Task: estimate the HSE result for a (100) slab of tetragonal ordered Hf₀.₅Zr₀.₅NbSi in I4mm, tetragonal (5.7 Å film).
Answer: theoretical band gap 0.00 eV

Task: estimate the r²SCAN result for orthorhombic Ta₄TiC₅ in Immm, orthorhombic.
Answer: theoretical band gap 0.00 eV

Task: estimate the HSE12s result for a (100) slab of tetragonal Ni₄Cu₃Al in I4/mmm, tetragonal (7.2 Å film).
Answer: theoretical band gap 0.00 eV

Task: estimate the GGA-PBEsol result for a (001) slab of orthorhombic HfCrP in Pnma, orthorhombic (11.2 Å film).
Answer: theoretical band gap 0.00 eV

Q: What does GGA-PBEsol give for tetragonal CaLa₄Au₅ in P4/mmm, tetragonal?
A: The theoretical band gap is 0.00 eV.

Task: estimate the GGA-PBEsol result for a (101̄0) slab of hexagonal ScGaO₃ in P6₃/mmc, hexagonal (8.6 Å film).
Answer: theoretical band gap 1.46 eV

Task: estimate the GGA-PBEsol result for a (001) slab of tetragonal ScNi₂Ge₃ in I4/mmm, tetragonal (11.9 Å film).
Answer: theoretical band gap 0.00 eV

Q: What does r²SCAN give for a (110) slab of tetragonal Mg₄Ag₅Bi in P4/mmm, tetragonal (9.5 Å film)?
A: The theoretical band gap is 0.00 eV.

Q: What does r²SCAN+SOC give for tetragonal Y₂Sb in P4/nmm, tetragonal?
A: The theoretical band gap is 0.00 eV.

Task: estimate the HISS result for a (010) slab of monoclinic Na₃SbCo₂O₆ in C2/m, monoclinic (9.1 Å film).
Answer: theoretical band gap 4.10 eV

Q: What does HISS give for a (101) slab of tetragonal Ca₅Pd₄Ag in P4/mmm, tetragonal (10.3 Å film)?
A: The theoretical band gap is 0.00 eV.

Task: estimate the r²SCAN+SOC result for tetragonal Sc₄Pd₅Ag in P4/mmm, tetragonal.
Answer: theoretical band gap 0.00 eV

Q: What does HSE give for the (110) surface of W5Ag2 in C2/m (4.4 Å film)?
A: The theoretical band gap is 0.00 eV.

Task: estimate the HSE result for the (11-20) surface of V3Ru4Zn in R-3m (10.5 Å film).
Answer: theoretical band gap 0.00 eV

Q: What does HSE give for rhombohedral FrCrSe₂ in R3̄m, rhombohedral?
A: The theoretical band gap is 1.47 eV.

Q: What does r²SCAN give for a (111) slab of cubic Ca₂Rh₆B in Fm3̄m, cubic (14.0 Å film)?
A: The theoretical band gap is 0.00 eV.

Q: What does HSEsol give for a (112̄0) slab of rhombohedral CuAlSe₂ in R3m, rhombohedral (7.9 Å film)?
A: The theoretical band gap is 2.01 eV.
As measured, bulk CuAlSe2 (I-42d) has a band gap of 2.6 eV.

Task: estimate the GGA-PBEsol result for trigonal SrPb₂Te₃ in P3̄m1, trigonal.
Answer: theoretical band gap 1.12 eV

Task: estimate the r²SCAN+rVV10 result for a 2D form of trigonal CoSeS in P3m1, trigonal (2 layers).
Answer: theoretical band gap 0.00 eV

Task: estimate the r²SCAN result for a (110) slab of tetragonal Ti₂Fe in I4/mmm, tetragonal (8.3 Å film).
Answer: theoretical band gap 0.00 eV

Q: What does HSE give for tetragonal PtB in I4/mmm, tetragonal?
A: The theoretical band gap is 0.00 eV.

Task: estimate the GGA-PBEsol result for a (101̄0) slab of trigonal Rh₂Pd₇ in P3̄1m, trigonal (12.3 Å film).
Answer: theoretical band gap 0.00 eV

Task: estimate the revPBE0 result for Sr6SeTe5 in C2/m.
Answer: theoretical band gap 3.24 eV

Task: estimate the HSE result for a (100) slab of tetragonal Mg₅In₂Ga in I4/mmm, tetragonal (11.1 Å film).
Answer: theoretical band gap 0.00 eV